First-principles data

RPBE on r2SCAN geometries predicts that dissolved Na in Mo3Al in Pm-3n (rich limits set by the pure elements or spontaneous vacancies, ignoring other compounds) (remark: the same calculation in r2SCAN missed its lab check; this route is in doubt) has an equilibrium activation energy for diffusion by the Mo vacancy mechanism, relative to its most stable site (Mo-rich limit) of 5.52 eV and an activation energy for Mo-vacancy-mediated diffusion at equilibrium under Al-rich conditions, referenced to the most stable site of 5.05 eV.